First-principles data

formula & symmetry & method & remark & top zone-centre optical mode [cm-1] \\
\hline
trigonal Y$_{3}$C$_{2}$I & P-3m1, No. 164 & MACE-MPA-0 (machine-learned potential) & without LO-TO splitting & 464 \\
hexagonal tantalum niobium carbide (TaNbC$_{2}$) & P-6m2, No. 187 & PBEsol & without LO-TO splitting & 696 \\